Computed values

Compound & Space group & Case & Functional & Remark & Mean phonon-defect scattering rate (2 THz) [ns⁻¹] & Mean phonon-defect scattering rate (3 THz) [ns⁻¹] & Mean phonon-defect scattering rate (4 THz) [ns⁻¹] & Mean phonon-defect scattering rate (6 THz) [ns⁻¹] & Mean phonon-defect scattering rate (8 THz) [ns⁻¹] & Mean phonon-defect scattering rate (12 THz) [ns⁻¹] \\
\hline
3C-SiC & F$\bar{4}$3m, #216 & As dopant on a Si site (AsSi), charge +1, defect conc. 1E20 cm-3, w/o free-carrier scattering & PBEsol (partly with r2SCAN force constants) + T-matrix and Boltzmann transport & the same calculation in r2SCAN missed its lab check on dopants that give free carriers; the defect's scattering is probably a little low & 0.24 & 1.6 & 7.9 & 150 & 95 & 46 \\